DFT results

## WTaS$_{4}$, nanosheet, ε$_{yy}$ = +1.5%, other strain components zero, y in-plane and ⊥ shortest lattice vector
GGA-PBE results
work function: 5.8 eV

## CuTe, nanosheet, under an in-plane biaxial strain of +0.5%
r²SCAN results
work function: 4.6 eV

## TaWTe4, sheet
r²SCAN+rVV10 results
work function: 5.0 eV

## SnSSe, nanosheet, keeping the WSSe lattice
HSEsol results
remark: doubtful: this k-mesh is coarse for a metal
work function: 5.7 eV

## SnTe$_{2}$, nanosheet
GGA-PBE results
work function: 5.1 eV

## CuSnO$_{2}$, nanosheet
LDA results
remark: doubtful
work function: 5.2 eV

## ZrSnSe4, sheet, +1.2% uniaxial strain in its plane, at right angles to a shortest lattice vector
RPBE results
work function: 5.9 eV

## VTi$_{2}$S$_{4}$Se$_{2}$, nanosheet, keeping the Hf$_{2}$VS$_{4}$Se$_{2}$ lattice
LDA results
work function: 6.0 eV

## ReMoSe$_{4}$, nanosheet
GGA-PBE results
work function: 4.3 eV

## SnTaSe$_{4}$, nanosheet, under an in-plane biaxial strain of +2%
GGA-PBEsol results
work function: 5.5 eV

## Nb$_{2}$S$_{3}$Se, nanosheet, keeping the Mo$_{2}$S$_{3}$Se lattice
GGA-PBE results
remark: doubtful
work function: 5.8 eV

## NbWTe4, isolated sheet, strained +3% along both in-plane axes
r²SCAN results
work function: 5.1 eV

## SnCl5, sheet
r²SCAN results
work function: 7.2 eV

## GeIn$_{2}$Te$_{4}$, nanosheet, keeping the GeBi$_{2}$Te$_{4}$ lattice
GGA-PBE results
work function: 5.2 eV

## ZrTiSe$_{2}$Te$_{2}$, nanosheet, keeping the HfZrSe$_{2}$Te$_{2}$ lattice
LDA results
remark: doubtful
work function: 5.1 eV

## Nb2W2MoS10, sheet
r²SCAN results
work function: 6.0 eV

## SnCaSe$_{2}$Te, nanosheet
optB86b-vdW results
remark: doubtful
work function: 5.5 eV

## Mo$_{3}$TiSe$_{4}$Te$_{4}$, nanosheet
PBE+SOC results
remark: doubtful
work function: 5.2 eV

## WTiS2Te2, sheet
LDA results
remark: doubtful
work function: 5.0 eV

## GaAgSSe, nanosheet
GGA-PBE results
remark: doubtful
work function: 5.4 eV

## TaSe$_{2}$, nanosheet
GGA-PBE results
work function: 5.4 eV

## SnSTe, nanosheet
RPBE results
remark: doubtful
work function: 5.6 eV

## ReWS$_{4}$, nanosheet, uniaxial Δa/a$_{0}$ = +2%, with a the shortest lattice vector
r²SCAN results
work function: 4.1 eV

## ZrTe$_{5}$, nanosheet, under an in-plane biaxial strain of +2.4%
LDA results
work function: 4.8 eV